DFT results

PBEsol gives the Sr-Cu compound SrCu in R-3m, No. 166 (-3% uniaxial strain along [0001]) a calculated band gap of 0.0 eV. HSE06 gives Cu2TlAlSeS3 in P1, No. 1 a calculated band gap of 1.2 eV. DD-RSH-CAM predicts that P4Se3 in Pnma, No. 62 (on the lattice of As4Se3) has a calculated band gap of 3.2 eV. r²SCAN+D3(BJ) gives KRbTl2O2 in Cm (-2.4% biaxial strain in the (010) plane) a calculated band gap of 1.6 eV. HSE06 gives the Sc-Co-Ni compound Sc5Co4Ni in P4/mmm, No. 123 (+1.6% uniaxial strain along [100]) a calculated band gap of 0.0 eV. r²SCANh+SOC predicts that Rb2ThPbSeS3 in Pm, No. 6 (on the lattice of K2ThPbSeS3) has a calculated band gap of 2.5 eV. r2SCAN gives Cd4STeSe2 in Pc, No. 7 a calculated band gap of 1.2 eV. rev-vdW-DF2 predicts that NbTeS in P2/m, No. 10 has a calculated band gap of 0.0 eV.